Calculated properties

RPBE on rescaled rev-vdW-DF2 geometries gives substitutional In at the Ir site 0.6 Å below the Si-terminated IrSi(011) surface (axes b < a < c, In relaxes off the site) (remark: the same calculation in rev-vdW-DF2 missed its lab check on pure metals; reference state: a whole plane shifted sideways, so it may depend on the slab's size) a segregation energy (from the like site 3.5 Å deep, negative if this site is favored) of -1.36 eV.
LAK on r2SCAN geometries predicts that a Ga atom (neighbours O at 1.80, 1.84 and 1.84 Å; nearest metal Ga at 3.01 Å; 1.86 Å from the defect) with the most spin in its sphere at an O vacancy (charge +1; the missing O was bonded to 1 In and 2 Ga; nearest metals Ga at 1.8 Å, Ga at 1.9 Å, In at 2.7 Å, Zn at 3.4 Å and In at 3.5 Å) in amorphous oxide with a metal composition of In:Ga:Zn = 1:3:2 (remark: a learned potential made the glass; this form is never the stable one in HSE06) has a net s spin on the atom (in its PAW sphere) of 0.043 electrons, a net p spin on the atom (in its PAW sphere) of 0.070 electrons and a net d spin on the atom (in its PAW sphere) of 0.012 electrons.
B2GP-PLYP-D3(BJ)//ωB97X-D3(BJ) gives the gas-phase dissociative electron attachment e⁻ + SnMe2(iPr) → SnMe(iPr)⁻ + CH3 (remark: not checked against measurements) a thermochemical threshold energy at 0 K of 0.81 eV.
HSE gives a vacancy of S in free-standing monolayer MoS2 (2H) under 4% biaxial tension (remark: such values missed their lab check) a transition level above valence band (0/-1) of 0.97 eV, a transition level below conduction band (0/-1) of 0.31 eV and a transition level relative to the vacuum level (0/-1) of -5.18 eV.
PBEsol ΔSCF on HSE06 geometries predicts that a Si atom (bonded to 4 O at 1.58 to 1.71 Å; 2.3 Å from the defect's centre; 0.9 Å into the amorphous SiO2 from the interface) at interstitial H (charge +1; 1.7 Å into the amorphous SiO2 from the interface) in a stack of a-HfO2-coated a-SiO2 (remark: atoms' shifts narrowly missed their lab check; one small model of the interface; the frozen core made Si's shifts 12% too large in test molecules) has a core-level Si 2p binding-energy shift (relative to the same atom without the defect) of 0.98 eV, an initial-state part of the Si 2p shift (relative to the same atom without the defect) of 0.91 eV and a final-state (screening) part of the Si 2p shift (relative to the same atom without the defect) of 0.07 eV.
GGA-PBEsol gives iron substituting for ruthenium in CsCl-type ruthenium aluminide (remark: not checked against measurements) an isotropic principal value of the elastic dipole (positive if it expands the crystal) of -1.9 eV.
rev-vdW-DF2 predicts that the band of the antisymmetric N-H stretch of weakly hydrogen-bonded NH2 bonded to Al and Mo (one mode per cell) at the reacting site after the step N-H* + MoO2Cl2 → N-MoO2Cl* + HCl on AlN(10-10) with all Al on-top sites singly occupied by NH2 and all N on-top sites by H (0.9 nm² cell) (remark: the product may have lower forms) has a mean length of the stretching bonds of 1.031 Å.
PBEsol ΔSCF on r2SCAN geometries predicts that a nitrogen–hydrogen defect pair (N_{Se}–H_{i}) in 2H-tungsten diselenide (2H polytype, at the measured lattice, charge 0, atom: N with 1 H at 1.02 Å and 3 W at 2.10 Å, part of the defect) (remark: such values missed their lab check) has a core-level N 1s binding-energy shift (relative to N on Se's site at charge -1) of 1.78 eV.
rev-vdW-DF2//r2SCAN+rVV10 predicts that the etch step (*Si)2(*SiH)Si(CH3) + HF(g) → (*Si)2SiF(CH3) + *SiH2 (HF breaking the Si-Si dimer bond) on hydrogen-passivated Si(100)-2×1 surface with one hydrogen atom on each dimer atom (1.18 nm² cell) (remark: r2SCAN+rVV10 missed its lab check on barriers) has an activation barrier (from the adsorbed state) of 1.46 eV, a transition-state energy (relative to the separated reactants) of 1.28 eV and a reverse barrier of 2.34 eV.
a mean-field microkinetic model on optB88-vdW//rev-vdW-DF2 (worse than guessing on published processes) gives thermal ALD of RuSi on Ru/Si-terminated CsCl-type RuSi(110) from Ru(EtCp)2, then Si3H8 (doses: 10 Pa for 2 s then 100 Pa for 10 s, with 5 s purges) (remark: this model missed its lab check; growth from the precursor alone may be false; the model has no sink for the precursor's carbon, so any that stays limits growth; no growth of RuSi, with solid SiC favoured; that may be false, as this functional puts deposition too far uphill; not yet steady) a net Ru growth per cycle (300 °C) of 0.0086 atoms/nm², a net Si growth per cycle (300 °C) of 0.013 atoms/nm², a net Ru growth per cycle (400 °C) of 0.00 atoms/nm² and a net Si growth per cycle (400 °C) of 0.0072 atoms/nm².
ωB97M-V//ωB97X-D3(BJ) gives the gas-phase dissociation IrO2I → IrO2 + I (remark: not checked against measurements) a bond dissociation energy at 0 K of 2.34 eV.
HSE gives ruthenium at an interstitial site in c-boron phosphide (remark: a lower state may be missing; this method missed its lab check on levels) a zero phonon line (electron capture at charge +1) of 1.30 eV, a relaxation energy (electron capture at charge +1) of 0.27 eV, a mean phonon energy (electron capture at charge +1) of 39 meV, a lower bound on the Huang Rhys factor (electron capture at charge +1) of 7.0, a classical barrier to nonradiative capture (electron capture at charge +1) of 0.97 eV and an emission peak if radiative (electron capture at charge +1) of 1.03 eV.
r2SCAN+rVV10 on rev-vdW-DF2 geometries gives an ordered monolayer of the silanetriol C4H12O3Si (O-H* + R-Si(OH)3 → O-Si(OH)2R* + H2O, R = butyl) on α-cristobalite SiO2(101) with 4.9 Q³ silanols per nm² (4.9 molecules per nm², 2 per cell) (remark: not checked against measurements; the silanes aren't cross-linked) a reaction energy per molecule (from the uncoated surface and the gas, negative if favourable) of -1.00 eV.
transition-state theory on r2SCAN+rVV10 with RPBE's prefactor gives a single Ru adatom at a triangular-microfacet step edge (B step) on the (0001) face of Co (remark: this method missed its lab check on barriers) a rate per path of hopping along the step's foot (25 °C) of 2.1e+06 s⁻¹, a rate per path of hopping along the step's foot (100 °C) of 3.4e+07 s⁻¹, a rate per path of hopping along the step's foot (250 °C) of 7.8e+08 s⁻¹ and a rate per path of hopping along the step's foot (400 °C) of 4.4e+09 s⁻¹.
HSE predicts that a carbon–vacancy defect pair (C_{Si}–V_{Si}) in zinc-blende Si0.5Ge0.5 (an ordered alloy, charge -1, spin 1/2, about Cs symmetry, nucleus: Si with 4 Ge at 2.40 to 2.41 Å, 2.41 Å from the atom with the most spin, mean of 2 alike) (remark: the ground state is unsure; may be spin-contaminated; the isotropic part lacks core polarization) has a principal ²⁹Si hyperfine value (smallest in size) of -14.3 MHz, a principal ²⁹Si hyperfine value (middle in size) of -16.0 MHz and a principal ²⁹Si hyperfine value (largest in size) of -33.1 MHz.
DLPNO-CCSD(T)/CBS//B3LYP-D4 plus ωB97M-V/SMD solvation gives the solution-phase reaction HF + Si(OH)(AsH2)(SiH3)2 → SiF(OH)(AsH2)(SiH3) + SiH4 (solvent: water) (undissociated molecules at 1 mol/L in pure water, no explicit solvent) (remark: checked against only a few measurements; the continuum hydrates HF too weakly) a Gibbs energy of reaction at 25 °C of -133.2 kJ/mol.
r²SCAN predicts that an In atom (bonded to 6 O; 2.80 Å from the defect) at interstitial H (charge +1; as a hydroxyl; nearest metals Zn at 2.4 Å, Zn at 2.4 Å, In at 2.7 Å, In at 2.7 Å and In at 2.7 Å) in low-density a-InGaZnO4 model with ρ = 5.24 g·cm⁻³ (remark: not checked against measurements; a learned potential made the glass; without the cell's charged background, about 0.2 eV higher per unit of positive charge; with the core hole its sign may differ) has an initial-state In 1s binding-energy shift (relative to its element's mean in the defect-free film) of 0.14 eV and an initial-state In 1s binding-energy shift (relative to the same atom without the defect) of 0.45 eV.
PBEsol ΔSCF on r2SCAN+rVV10 geometries gives an N atom (in C2H6N; bonded to 2 C, and to Al of the surface) of reacted Ta(NMe2)5 (split into C8H24N4Ta (on Al and O) and C2H6N (on Al)) on bare α-Al2O3(0001) (coverage 0.73 per nm²) (remark: its lab check passed, but had no case like this; other products may be lower) a core-level N 1s binding energy (from the vacuum level of the adsorbate-free surface, calibrated to one measured line) of 402.23 eV.
rev-vdW-DF2 predicts that the reaction Ru(C2H5)Cp(CO)2* → Ru(C2H4)Cp(CO)2* + H* on Ru(0001) precovered with 7.5 NH per nm² (1.59 nm² cell) has a C-H distance in the transition state (breaking bond) of 1.65 Å, a magnitude of the transition state's imaginary frequency (rigid slab) of 947 cm-1, a net Bader charge on the adsorbate in the transition state of -0.89 e and a zero-point correction to the forward barrier of -0.11 eV.
rev-vdW-DF2 predicts that a coherent epitaxial Ni film on Cu(110) (remark: the same calculation in r2SCAN+rVV10 missed its lab check on wetting; the program warned about an electronic state) has a binding energy per atom of the first monolayer against free atoms (positive if bound) of 4.38 eV.
HSE06-D3(BJ)//r2SCAN+rVV10 gives the etch step (*C)3SiH + H2O(g) + H2O(g) → (*C)3Si(OH) + H2(g) + H2O(g) (H2O replacing H, with a second H2O as the proton's relay) on 4H-SiC(0001) with a single hydrogen atom chemisorbed on each first-layer Si atom (0.98 nm² cell) (remark: r2SCAN+rVV10 missed its lab check on barriers; on the hexagonally stacked one of this polytype's two terraces) an activation barrier (from the adsorbed state) of 1.34 eV, a transition-state energy (relative to the separated reactants) of 0.86 eV and a reverse barrier (from the adsorbed products) of 2.00 eV.
r2SCAN+rVV10 predicts that a single rhodium adatom on rhodium (111) with nickel on a quarter of the top-layer lattice sites (remark: not checked against measurements; functionals disagree on its spin; the added element's arrangement is assumed) has a hopping diffusion barrier in the easiest direction of 0.267 eV.
ωB97M-V//PBE0-D3(BJ) gives the gas-phase reaction Mg(OSiMe3)2 → Mg(OSiMe3) + OSiMe3 (remark: not checked against measurements) a bond dissociation enthalpy at 298 K of 481.2 kJ/mol, a Gibbs energy of reaction at 298 K and 1 bar of 430 kJ/mol, a Gibbs energy of reaction at 500 K and 1 bar of 392 kJ/mol and a Gibbs energy of reaction at 700 K and 1 bar of 354 kJ/mol.
ωB97M-V//ωB97X-D3(BJ) predicts that the reactant complex of the gas-phase reaction Ru(dmpd)2 + Si(OH)4 → Ru(OSi(OH)3)(dmpd) + Hdmpd (singlet; second reactant: a molecular model of a silanol, in a model with no Si-H; surface modeled: silica; Hdmpd: 2,4-dimethyl-1,3-pentadiene, dmpd: 2,4-dimethylpentadienyl) (remark: not checked against measurements) has an enthalpy at 298 K relative to the separated reactants of -34.7 kJ/mol.